According to r2SCAN on r2SCAN+rVV10 geometries, a surface Al atom (bonded to 4 O, and to Cl of the adsorbate; 1.0 Å below the adsorbate-free surface's top heavy atom) beside intact adsorbed HfCl4 on bare amorphous Al2O3 (coverage 0.90 per nm²) (remark: one small patch, and a learned potential made the glass; at best metastable, as a reacted form is lower) has a Bader charge on Al in the ground state of 2.48 e and a final-state Bader charge of Al, including the core-hole charge of 2.85 e.